Computed values

Ge3As2P (C2/m), sheet, 1 layer by HSE06+D3(BJ) (remark: doubtful: it includes the strain energy of another functional's geometry) -> E_f 0.09 eV atom⁻¹
cubic Sr8N4O (F-43m, no. 216), (001) surface, 16.2-Å-thick slab by vdW-DF-cx -> WF 0.95 eV
Be2HgZnSe4 (Cm), As substituting for Se (next to 3 Be and 1 Zn), 6.25% As by r2SCAN -> lattice parameter a 13.22 angstrom, unit cell dimension b 3.855 angstrom, c lattice constant 6.764 angstrom, average bond length at the dopant site (4 nearest neighbors) 2.290 angstrom, change in cell volume per atom -0.657 %
rhombohedral Ni3CuAl3 (R3m, no. 160), (11-20) surface, 6.7-Å-thick slab by LDA -> WF 4.53 eV